Simulation summary

Within DFT-r2SCAN, hexagonal Sc₂KRbS₄ in P-6m2 is found to have an orientationally averaged effective hole mass (harmonic average) of 0.611 m₀.
Within DFT-PBEsol, tetragonal Au₃Ni₁₂Co in P4/mmm (remark: without LO-TO splitting) is found to have a highest Γ-point phonon frequency of 280 cm-1.
trigonal Mo₂WTaC₄ in P3m1 ((0001) in-plane biaxial strain of -1%) was studied in DFT-r2SCAN, where its density of states N(E) averaged over approximately E_F ± 0.2 eV equals 0.326 states/eV per atom, its E_strain equals 5.417 meV per atom and its average of the two in-plane principal stresses (tension taken as positive) equals -8.177 GPa.
Within PBEsol+DMFT, cubic Ni₂Si in Fm-3m (lattice parameters set to Pd₂Si values) is found to have a largest lasting magnetic moment of any d shell in the paramagnetic regime of 0.095 Bohr magnetons, a maximum instantaneous local moment of a d shell of 1.018 Bohr magnetons and a quasiparticle mass enhancement factor m*/m_b of 1.445.
tetragonal Cr₂N in I4₁/amd was studied in DFT-HSE06 (remark: doubtful: it includes the strain energy of another functional's geometry), where its E_form equals 0.47 eV/atom. In experiments on Cr2N (P-31m), the formation enthalpy is -30.8 kcal/mol (298.15 K, combustion calorimetry).
triclinic PbIn₂HgI₃Cl in P1 (Cm ordering, 37% unlike pairs) was studied in DFT-PBEsol, where its mean atomic volume equals 34.8 Å³ per atom.
Within DFT-HSE06, orthorhombic In₃Ag₁₃ in Amm2 (-1% [100] uniaxial strain) is found to have a density of states N(E) averaged over approximately E_F ± 0.4 eV of 0.263 states/eV per atom, an E_strain of 0.212 meV per atom and a σ (uniaxial, tension positive) of -0.405 GPa.
Within MACE-MPA-0 (machine-learned potential), BaCr4InO7 in F-43m is found to have a mean atomic volume of 14.7 Å³ per atom.
Within MS-B86bl, tetragonal Al₄Ru₅Nb in P4/mmm (at 3 GPa) is found to have a density of states N(E) averaged over approximately E_F ± 0.2 eV of 0.594 states/eV per atom.
CrFe3 in Pmmn was studied in DFT-r2SCAN, where its lowest zone-center optical phonon frequency (negative if imaginary) equals 160.6 cm-1.
FePtCu2 in I-4m2 was studied in HSEsol, where its density of states N(E) averaged over approximately E_F ± 0.2 eV equals 0.216 states/eV per atom, its degree of spin polarisation around E_F equals -10.48 % and its largest local magnetic moment (spin contribution) equals 3.494 Bohr magnetons.
Within DFT-HSE06, double perovskite TaLa₂LiO₆ (shear strain of +3.6% between the [100] and [010] directions) is found to have a calculated band gap E_g of 5.63 eV.